{"compound": "amorphous InGaZnO4", "system": "O atom (neighbours Ga at 1.83 Å (which has 4 O), In at 2.18 Å (6 O), In at 2.21 Å (6 O); 3.71 Å from the defect) at an O vacancy holding one H (charge -1; as H on metal; the missing O was bonded to 1 In and 2 Ga; nearest metals Ga at 1.5 Å, Zn at 1.6 Å, Zn at 2.3 Å, Ga at 2.5 Å and Ga at 3.0 Å)", "method": "r2SCAN ΔSCF", "remark": "not checked against measurements; a learned potential made the glass; metals trap two of the electrons, and in HSE06 such forms are almost never as stable as charge +1; without the cell's charged background, about 0.2 eV higher per unit of positive charge", "core-electron binding energy shift ΔCEBE of O 1s from the O mean in the defect-free film [eV]": -0.12}
{"compound": "TiN(111), with a full layer of O in the places of the next N, and H on one O in three", "system": "O atom (bonded to Ru, and to Ti of the surface; one of 2 alike) of intact adsorbed RuO4, coverage 1.08 per nm²", "method": "PBEsol ΔSCF on r2SCAN+rVV10 geometries", "remark": "not checked against measurements; an idealized termination; partly dissociated, with a bond stretched by over 18%; a bond of the surface opens", "O 1s core-electron binding energy shift (ΔCEBE) relative to O bound to Ru in an isolated RuO4 molecule once the adsorbate-free substrate's work function is added [eV]": -5.74}
{"compound": "amorphous indium gallium zinc oxide with an atomic ratio of In:Ga:Zn = 1:3:2", "system": "O atom (neighbours Ga at 1.92 Å (which has 4 O), In at 2.17 Å (5 O), In at 2.22 Å (6 O), In at 2.47 Å (6 O)), non-defective cell, melt-quench realization 1", "method": "LAK ΔSCF on r2SCAN geometries", "remark": "not checked against measurements; a learned potential made the glass", "core-electron binding energy shift ΔCEBE of O 1s from the O mean in the defect-free film [eV]": -0.01}
{"compound": "amorphous In2O3", "system": "O atom (of a hydroxyl; neighbours In at 2.27 Å (which has 4 O), In at 2.32 Å (5 O), In at 2.34 Å (5 O); H at 0.993 Å; 0.99 Å from the defect) at interstitial H (charge -1; as a hydroxyl; nearest metals In at 2.6 Å, In at 2.7 Å, In at 2.8 Å, In at 2.8 Å and In at 3.1 Å)", "method": "LAK ΔSCF on r2SCAN geometries", "remark": "a learned potential made the glass; it may ionize in a larger cell; metals trap two of the electrons, and in HSE06 such forms are almost never as stable as charge +1; includes a lasting rearrangement of the glass; without the cell's charged background, about 0.2 eV higher per unit of positive charge", "core-electron binding energy shift ΔCEBE of O 1s from the O mean in the defect-free film [eV]": 1.46}
{"compound": "SiO2 on (111)-oriented Si", "system": "O atom (bonded to 2 Si at 1.64 Å with an angle of 122°; 2.6 Å from the defect's centre; 2.6 Å into the amorphous SiO2 from the interface) at an O vacancy (charge 0; 2.2 Å into the amorphous SiO2 from the interface) in a stack", "method": "HSE06 ΔSCF", "remark": "atoms' shifts narrowly missed their lab check; one small model of the interface", "defect-induced shift in the O 1s binding energy of the same atom [eV]": -0.37}
{"compound": "ordered Hf0.5Zr0.5O2", "space_group": "Pc", "system": "v_Zr-H_i associate, polar orthorhombic phase, Hf and Zr in alternate (001) planes, charge -3, atom: O with 1 H at 0.97 Å, 1 Hf at 2.14 Å and 1 Zr at 2.17 Å, 1.0 Å from the defect", "method": "HSE06 ΔSCF on r2SCAN geometries", "remark": "such values missed their lab check", "ΔEB(O 1s) relative to the same site in the perfect lattice [eV]": 0.97, "O 1s core-level shift with respect to the site-averaged pristine bulk value [eV]": 0.73}
{"compound": "alpha-quartz SiO2", "space_group": "P3221", "system": "As_Si-Ge_Si associate, charge -1, atom: O with 1 Ge at 1.72 Å and 1 As at 1.82 Å, 1.7 Å from the defect", "method": "HSE06 ΔSCF on r2SCAN geometries", "remark": "such values missed their lab check", "O 1s core-level binding energy shift from the defect-free crystal [eV]": -2.04}
{"compound": "amorphous indium gallium zinc oxide with an atomic ratio of In:Ga:Zn = 3:1:1", "system": "O atom (neighbours Ga at 2.01 Å (which has 5 O), In at 2.20 Å (5 O), In at 2.20 Å (5 O), In at 2.27 Å (5 O)), non-defective cell, melt-quench realization 3", "method": "r2SCAN ΔSCF", "remark": "not checked against measurements; a learned potential made the glass", "core-electron binding energy shift ΔCEBE of O 1s from the O mean in the defect-free film [eV]": -0.07}